First-principles data

Q: What does DFT (r2SCAN) give for Ba3Sc2S6 (barium scandium sulfide) (I4/mmm, no. 139)?
A: The conduction-band effective mass is 1.00 m₀.

Q: What does MACE-MPA-0 (machine-learned potential) give for La6Ti3O2 (lanthanum titanium oxide) (I4/mmm, no. 139)?
A: The B0 is 39 GPa.

Q: What does DFT-PBEsol give for CuNb2S5O (P1, no. 1) (uniaxially strained by +4.5% along [010], zero transverse strain) (remark: without LO-TO splitting)?
A: The maximum zone-center phonon frequency (no LO-TO splitting) is 652 cm-1.

Q: What does r2SCAN+rVV10 give for Rb2TiCl4Br2 (I4/mmm, no. 139) (+2.4% isotropic strain within the (001) plane)?
A: The theoretical minimum direct energy gap is 1.974 eV.